DFT results

SrH2 [P4/nmm], temperature: 300, doping: 20 by scattering in proportion to the density of states in r2SCAN with spin-orbit coupling => n-type Seebeck coefficient S (n = 10²⁰ cm⁻³, T = 300 K, scattering rate ∝ DOS) -108 uV/K, p-type Seebeck coefficient S (10²⁰ cm⁻³, 300 K, DOS-proportional scattering) 114 uV/K
zinc blende HgO, temperature: 300, doping: 20 by scattering in proportion to the density of states in r2SCAN with spin-orbit coupling => n-type Seebeck coefficient S (n = 10²⁰ cm⁻³, T = 300 K, scattering rate ∝ DOS) -252 uV/K, p-type Seebeck coefficient S (10²⁰ cm⁻³, 300 K, DOS-proportional scattering) 252 uV/K